Computed values

Task: estimate the r2SCAN meta-GGA result for B on Ga's site next to Fe on Ga's site in wurtzite GaN (P63mc) (charge 0, C1 symmetry, local vibrational mode: the 7th highest of 7, in a phonon gap).
Answer: kinetic energy distribution (KED) fraction for the B atom in the defect 0.22, fraction of the mode's kinetic energy on one N atom 1.65 Å from the defect B atom 0.21, fraction of the mode's kinetic energy on one N atom 1.68 Å from the defect B atom 0.14, fraction of the mode's kinetic energy on one N atom 1.66 Å from the defect B atom 0.12, fraction of the mode's kinetic energy on one N atom 1.67 Å from the defect B atom 0.10 and inclination to the c axis of the motion of the boron atom in the defect 35 deg

Task: estimate the r2SCAN meta-GGA result for the magnesium–silicon complex (Mg_Si–Si_C) in 4H-SiC (4H polytype, charge +4, Cs symmetry, local vibrational mode: the 2nd highest of 2 found about its light atoms, mostly of atoms other than the defect's Si, in a phonon gap) (remark: further local modes may be missing).
Answer: squared amplitude of the normalised mass-weighted eigenvector on a C atom 1.82 Å from the defect Si, larger of 2 such values 0.25, kinetic energy fraction of the mode localized on the smaller contributor of the 2 C neighbors at 1.82 Å from the defect Si 0.25, fraction of the mode's kinetic energy on a C atom 1.97 Å from the defect's Si atom 0.08, fraction of the mode's kinetic energy on one Si atom 2.44 Å from the defect Si (larger fraction of 2 such atoms) 0.06, kinetic energy distribution (KED) fraction of the mode for Si at 2.44 Å from the defect Si (lower-share atom of 2) 0.05 and fraction of the mode's kinetic energy on a Mg atom 2.38 Å from the defect's Si atom 0.03

Q: What does r2SCAN meta-GGA give for the nitrogen–silicon complex (N_O–Si_La) in A-type La2O3 (charge -2, at a 6-fold site of O, C1 but nearly Cs symmetry, local vibrational mode: the 2nd highest of 3, mainly a stretch of O-Si)?
A: The fractional contribution to the mode's kinetic energy from the larger contributor of 2 oxygen atoms 1.76 Å from the defect's silicon is 0.43, the kinetic energy distribution (KED) fraction for the Si atom in the defect is 0.34, the fraction of the mode's kinetic energy on a nearby O atom is 0.04, the fraction of the mode's kinetic energy on an O atom 1.76 Å from the defect's Si (smaller fraction of 2 such atoms) is 0.04 and the inclination to the c axis of the motion of the silicon atom in the defect is 64 deg.

Q: What does r2SCAN meta-GGA give for Mg on Ga's site next to Si on Ga's site in zinc-blende GaAs (F-43m) (charge 0, Cs symmetry, local vibrational mode: the 4th highest of 6)?
A: The kinetic energy distribution (KED) fraction for the Mg atom in the defect is 0.76, the fractional contribution to the mode's kinetic energy from the larger contributor of 2 arsenic atoms 2.52 Å from the defect's magnesium is 0.12, the fraction of the mode's kinetic energy on an As atom 2.52 Å from the defect's Mg (smaller fraction of 2 such atoms) is 0.11 and the displacement angle θ relative to ⟨110⟩ (defect Mg) is 0 deg.

Q: What does r2SCAN meta-GGA give for the beryllium–magnesium complex (Be_In–Mg_In) in ZB InP (charge 0, Cs symmetry, local vibrational mode: the 8th highest of 11 found about its light atoms, in a phonon gap) (remark: the defect has a further local mode, which wasn't calculated; further local modes may be missing)?
A: The squared amplitude of the normalised mass-weighted eigenvector on a P atom 2.19 Å from the defect Be, larger of 2 such values is 0.27, the kinetic energy fraction of the mode localized on the smaller contributor of the 2 P neighbors at 2.19 Å from the defect Be is 0.23, the kinetic energy distribution (KED) fraction for the Be atom in the defect is 0.12, the fraction of the mode's kinetic energy on a P atom 2.21 Å from the defect's Be atom is 0.04 and the fraction of the mode's kinetic energy on a P atom 2.24 Å from the defect's Be atom is 0.04.

Task: estimate the r2SCAN meta-GGA result for Al on Ge's site next to interstitial Li in diamond-cubic Ge (Fd-3m) (at the measured lattice, charge 0, C3v symmetry, local vibrational mode: the highest of 4, shared by the defect's Al and Li).
Answer: kinetic energy distribution (KED) fraction for the Al atom in the defect 0.66, kinetic energy distribution (KED) fraction for the Li atom in the defect 0.24, fraction of the mode's kinetic energy on a Ge atom 2.40 Å from the defect's Al atom 0.07 and displacement angle θ relative to ⟨111⟩ (defect Al) 0 deg

Q: What does r2SCAN meta-GGA give for the silicon–silicon complex (Si_Ge–Si_Ge) in α-quartz GeO2 (No. 152) (charge 0, C1 symmetry, local vibrational mode: the 11th highest of 16, in a phonon gap) (remark: may lie within the host's longitudinal optical band)?
A: The fractional contribution to the mode's kinetic energy from the larger contributor of 2 oxygen atoms 1.63 Å from the defect's silicon is 0.03, the fraction of the mode's kinetic energy on an O atom 1.63 Å from the defect's Si (smaller fraction of 2 such atoms) is 0.02 and the polar angle θ of the displacement relative to c (one Si of the two in the defect) is 72 deg.